| crystal | system | functional | remark | ΔE_elec of reaction [eV] | ΔG at 200 °C with each gas at 1 bar [eV] | ΔG at 300 °C with each gas at 1 bar [eV] | ΔG at 400 °C with each gas at 1 bar [eV] |
|---|---|---|---|---|---|---|---|
| reaction 4 MoOCl3(g) → Mo(s) + 3 MoCl4(g) + 2 O2(g) | - | r²SCAN+rVV10//rev-vdW-DF2 | this method missed its lab check, putting depositions too far uphill | 9.33 | 9.02 | 8.96 | 8.90 |
| reaction Ru(cod)(CO)3(g) + 19 H2O(g) → Ru(s) + 11 CO2(g) + 25 H2(g) | cod: 1,5-cyclooctadiene | RPBE//rev-vdW-DF2 | this method missed its lab check, putting depositions too far uphill | 6.76 | -5.96 | -7.68 | -9.47 |
| reaction Rh(cod)Cp(g) + 29 N2O(g) → Rh(s) + 13 CO2(g) + 11/2 H2(g) + 29 N2(g) + 3 H2O(g) | cod: 1,5-cyclooctadiene | r²SCAN+rVV10//rev-vdW-DF2 | this method missed its lab check, putting depositions too far uphill | -69.42 | -85.93 | -88.90 | -91.94 |